When PbSc2S4 (Cmcm) is calculated with r²SCAN, the formation energy per atom is -1.75 eV/atom. We ran r²SCAN on Al26O38(O2) (C2/m) and found that its calculated density is 3.44 g/cm^3, its formation energy with respect to competing phases is 53 meV per atom and its cohesive energy is 6.34 eV/atom. When La8YGa7O24 (R-3) is calculated with HSE, the net magnetic moment μ is 0.00 μB per atom. When CaLaBiO2F4 (P3m1) is calculated with PBE0, the formation energy per atom is -3.29 eV/atom. We ran HSE on Ca9As2S6 (Pnma) and found that its calculated lowest direct bandgap is 1.51 eV and its calculated band gap including spin-orbit coupling is 1.47 eV. We ran r²SCAN on CsTh6Al7Ge2Si9 (Amm2) and found that its calculated density is 6.41 g/cm^3, its formation energy with respect to competing phases is 9 meV per atom, its cohesive energy is 4.92 eV/atom and its DOS at the Fermi level is 0.49 per eV per atom. We ran r²SCAN on the (131) Y2Hf3N6 surface (C2/m) and found that its ionization potential (IP) is 3.83 eV. We ran r²SCAN on MnReO5 (P-1) and found that its bulk modulus is 100 GPa. We ran r²SCAN on Sc3Hf3Hg2PbB8N (P3m1) and found that its formation energy per atom is -0.93 eV/atom. When RuOs3 (P-6m2) is calculated with r²SCAN, the volume per atom is 13.9 Å3/atom. We ran r²SCAN on the (112) LiBeGaAs2 surface (P-4m2) and found that its surface energy γ is 0.68 J/m2. When MgRh2IrGe2 (Pnma) is calculated with r²SCAN, the formation energy per atom is -0.50 eV/atom. When HfTiRh2 (I4/mmm) is calculated with the RPA on formation and cohesion (on r2SCAN's orbitals) (remark: from hcp Ti), the formation energy E_f at the RPA level is -0.79 eV/atom. We ran r2SCAN+rVV10 on BaMgF4 (Cmc2_1) and found that its bulk modulus is 61 GPa. Experimentally, it has a bulk modulus of 60.65 GPa (orthorhombic, 293 K, adiabatic, Hill average of measured single-crystal constants, ultrasonic pulse). When the (110) pyrochlore Y2Hf2O7 surface is calculated with r²SCAN, the surface energy γ is 1.25 J/m2. We ran r2SCAN+rVV10 on NdCuBi2 (P4/nmm) and found that its formation energy per atom is -0.58 eV/atom. We ran r²SCAN on the (201) YNi4Sn surface (Cmmm) (no spin) and found that its vacuum work function is 4.13 eV. We ran r2SCAN+rVV10 on Sc13Hf15N29 (P1) and found that its net magnetic moment μ is 0.00 μB per atom. When Na3VCl6 (C2) is calculated with HSE (remark: the magnetic order is undecided), the net magnetic moment μ is 0.20 μB per atom. When ScAgAl3 (Cmmm) is calculated with r²SCAN, the formation energy per atom is -0.23 eV/atom. When the (111) MoAlSi surface (C2) is calculated with r²SCAN, the surface energy γ is 2.22 J/m2. When Ti7N9 (C2/m) is calculated with r²SCAN, the shear modulus μ is 147 GPa and the E is 365 GPa. When TbIrSe3 (Pnma) is calculated with r2SCAN+rVV10 (remark: 4f moments left out), the net magnetic moment μ is 0.00 μB per atom. When SbTe2 (C2/m) is calculated with r2SCAN+rVV10, the volume per atom is 35.5 Å3/atom. We ran r²SCAN on the (101) Zn2SiS4 surface (I-42m) and found that its r²SCAN adsorption energy E_ads of molecularly adsorbed H2 is -0.09 eV. We ran r²SCAN on TaW2MoTcO15 (R3c) and found that its net magnetic moment μ is 0.00 μB per atom. We ran r²SCAN on Cs2Na2SnSi11As10P2 (Pm) and found that its volume per atom is 27.9 Å3/atom. When Ba8Bi4ScGa3O24 (I4/mmm) is calculated with HSE, the calculated bandgap is 1.32 eV. When alpha-PdBi2 is calculated with r²SCAN, the net magnetic moment μ is 0.00 μB per atom. We ran r2SCAN+rVV10 on CdIn2SiP4 (I-42m) and found that its calculated density is 4.42 g/cm^3, its formation energy with respect to competing phases is 5 meV per atom and its cohesive energy is 3.51 eV/atom. When the (0001) L11 NiCu surface (R-3m) is calculated with r²SCAN, the surface energy γ is 1.89 J/m2. When KCu5S3 (Cmcm) is calculated with r²SCAN, the formation energy per atom is -0.44 eV/atom.